trigonal Al3Ni2 in P-3m1, No. 164, vacancy-assisted Pt migration, substituting for Ni, as a complex with a vacant Ni site
functional: r2SCAN meta-GGA
remark: not checked against measurements
Eb(solute–vacancy), with Eb > 0 for attraction: 0.12 eV